First-principles data

Calculations on the reaction [CH3O3S]* + Ru(tmm)(CO)3 → [CH3O3S]Ru(tmm)(CO)2* + CO (Ru(tmm)(CO)3 = tricarbonyl(trimethylenemethane)ruthenium) at a full inhibitor layer of methanesulfonic acid (bound by MeSO3H + OH* → CH3SO3* + H2O; 0.7 per nm²) on methylated amorphous SiO2 (a model of SiOCH), with 2.8 Si-CH3 and 1.4 OH per nm² (1.45 nm² cell, gas at 10 Pa) with transition-state theory on rev-vdW-DF2//r2SCAN+rVV10 (remark: not checked against measurements; an unconfirmed saddle; one patch of a glass that a learned potential made; the slab may have a lower form; with estimated vibrations) yield a common logarithm of the net per-site reaction rate in s⁻¹ at 150 °C, competition from other reactions ignored of -19.2, a common logarithm of the net per-site reaction rate in s⁻¹ at 250 °C, competition from other reactions ignored of -15.7 and a common logarithm of the net per-site reaction rate in s⁻¹ at 350 °C, competition from other reactions ignored of -13.2.